DFT results

| Formula | Space group | Method | min. optical phonon freq. at Γ (imag. as negative) [cm^-1] |
|---|---|---|---|
| Ge$_{3}$C | No. 187 | DFT-r2SCAN | 57.25 |